{"compound": "Ac₂NiMnO₆", "space_group": "Fm3̄m, #225", "method": "r2SCAN+U", "ΔE_f [eV/atom]": -2.84}
{"compound": "Mn₂PdGa", "space_group": "P4/nmm, #129", "method": "r2SCAN", "ΔE_f [eV/atom]": -0.40}
{"compound": "PdSiS₃", "space_group": "Pmma, #51", "method": "rev-vdW-DF2", "ΔE_f [eV/atom]": -0.55}
{"compound": "Ga₂HfO₅", "space_group": "C2/c, #15", "method": "r2SCAN", "ΔE_f [eV/atom]": -2.65}